Computed values

According to r²SCAN, Zr2Ni2AlSb [#122] has an average net Bader charge per Zr atom of 1.53 e, an average net Bader charge per Ni atom of -1.75 e, an average net Bader charge per Al atom of 1.09 e and an average net Bader charge per Sb atom of -0.65 e.